DFT results

r²SCAN gives SmN (Fm-3m) a ρ of 8.42 g/cm^3 and an energy relative to the most stable decomposition products of -288 meV/atom. When SmN (Fm-3m) is measured, the density is 8.5 g/cm³ (cubic, theoretical density). r²SCAN gives Ba2ZnTeO6 (R-3m) a ρ of 6.63 g/cm^3, an energy relative to the most stable decomposition products of -41 meV/atom and a cohesive energy of the solid of 4.69 eV atom⁻¹. r²SCAN gives Ce<sub>4</sub>C<sub>2</sub>Cl<sub>5</sub> (Immm) a ρ of 4.79 g/cm^3, a cohesive energy of the solid of 5.34 eV atom⁻¹ and a density of states at the Fermi level of 0.17 per eV per atom. r²SCAN gives NaCaPt<sub>4</sub> (F-43m) a ρ of 12.88 g/cm^3, an energy relative to the most stable decomposition products of -25 meV/atom, a cohesive energy of the solid of 5.10 eV atom⁻¹ and a density of states at the Fermi level of 0.31 per eV per atom. r²SCAN predicts that La3As2Cl (Immm) has a ρ of 5.82 g/cm^3, an energy relative to the most stable decomposition products of -7 meV/atom, a cohesive energy of the solid of 5.07 eV atom⁻¹ and a density of states at the Fermi level of 0.45 per eV per atom. r²SCAN gives TiNb<sub>3</sub>O<sub>6</sub> (R-3) a ρ of 5.37 g/cm^3, an energy relative to the most stable decomposition products of -53 meV/atom and a cohesive energy of the solid of 6.89 eV atom⁻¹. r²SCAN predicts that Th(TeO<sub>3</sub>)<sub>2</sub> (P2<sub>1</sub>/c) has a ρ of 6.61 g/cm^3, an energy relative to the most stable decomposition products of -32 meV/atom and a cohesive energy of the solid of 5.19 eV atom⁻¹. Experiment gives Th(TeO3)2 (cubic) a density of 5.95 g/cm³ (X-ray density, powder X-ray diffraction). r2SCAN+rVV10 predicts that Hf<sub>2</sub>MoCr<sub>3</sub> (R-3m) has a ρ of 10.82 g/cm^3, an energy relative to the most stable decomposition products of 75 meV/atom, a cohesive energy of the solid of 5.07 eV atom⁻¹ and a density of states at the Fermi level of 0.55 per eV per atom. r²SCAN gives MAX-phase V<sub>2</sub>GeC a ρ of 6.60 g/cm^3, an energy relative to the most stable decomposition products of -20 meV/atom, a cohesive energy of the solid of 5.75 eV atom⁻¹ and a density of states at the Fermi level of 0.62 per eV per atom. In experiments on it, the density is 6.49 g/cm³ (theoretical density from lattice parameters). r²SCAN predicts that RaTeO4 (Pbcn) has a ρ of 6.40 g/cm^3, an energy relative to the most stable decomposition products of -47 meV/atom and a cohesive energy of the solid of 4.41 eV atom⁻¹. r2SCAN+rVV10 predicts that Ti3Cu2O (P4132) has a ρ of 6.38 g/cm^3, an energy relative to the most stable decomposition products of 38 meV/atom, a cohesive energy of the solid of 5.36 eV atom⁻¹ and a density of states at the Fermi level of 0.68 per eV per atom. r2SCAN+rVV10 gives La<sub>5</sub>RhGa<sub>2</sub> (Pbam) a ρ of 6.70 g/cm^3, an energy relative to the most stable decomposition products of 14 meV/atom, a cohesive energy of the solid of 4.71 eV atom⁻¹ and a density of states at the Fermi level of 0.87 per eV per atom.